- Zr on Mo's site in amorphous Mo2C, mean over sites: DFT-r2SCAN (remark: not checked against measurements; a learned potential made the glass; only 2 sites gave a value; sites were chosen for an easy hop of the host's atom) binding energy to a neighbouring Mo vacancy (positive if they attract) 0.55 eV, barrier to hop into a neighbouring Mo vacancy 0.77 eV, activation energy of the vacancy hop relative to Mo's own (barrier difference less binding) -0.94 eV